DFT results

Compound  Symmetry  Case  Functional  Remark  Result
Sr3GeSi2O9  C2/c, no. 15  (10-1) surface plane  r2SCAN+rVV10  -  semilocal ionisation energy 7.26 eV; semilocal electron affinity 2.54 eV
Pd13Te3  Fd-3m  (110) surface  RPBE  on the Pd4Te side of (110), next to Pd  barrier to splitting gaseous CH4 in RPBE 1.00 eV; transition-state energy for splitting CH4 in RPBE 1.00 eV; energy of CH4's fragments side by side in RPBE 0.68 eV
YNa10Sb9Te20  C2/c, no. 15  -  r2SCAN  -  volume 31.6 Å³ per atom
MoWSe2S2  P-6m2, no. 187  (10-12) surface plane  r2SCAN+rVV10  may be polar  surface energy 1.28 J/m²
Ni4GeSi  P-6m2, no. 187  neutral Ni vacancy  r2SCAN  -  change of the net moment by a vacancy 0.00 μB
HgCu12Sr5Si6Se24  C2, no. 5  -  r2SCANh  -  density 5.05 g/cm³; energy above competing phases 50 meV/atom
CoFe2Ba  Cmcm, no. 63  -  r2SCAN  -  density 5.48 g/cm³; energy above competing phases 569 meV/atom; cohesive energy 3.58 eV/atom; states at Fermi level 0.56 per eV per atom
Cu8PbSi3Se12  P1, no. 1  (010) surface plane  r2SCAN  -  surface energy 0.21 J/m²